Computed values

gaseous VCl3(SMe), name: trichloro(methanethiolato)vanadium / ωB97X-D3(BJ) / largest Cl-V-S angle 106 degrees